Simulation summary

Compound & System & Method & Remark & Result \\
\hline
B in an interstitial site at the (101) twin boundary of MnP-structured NiSi & preferred interstitial site, areal solute density 1/1.01 nm⁻² & r2SCAN meta-GGA & not checked against measurements & segregation energy from an interstitial site in bulk NiSi (negative if bound) -2.14 eV \\
interstitial H at the coincidence interface of Pnma NiSi(010) with Ta-terminated WC-type TaN(0001) & one solute atom per 1.42 nm², matched at 5:19 surface cells, rotated by 7.4°, TaN strained by 3.5% and -3% & r2SCAN meta-GGA & not checked against measurements; an idealized interface, with no sites tried inside the TaN & segregation energy from an interstitial site in bulk NiSi (negative if bound) (most stable site) -1.28 eV \\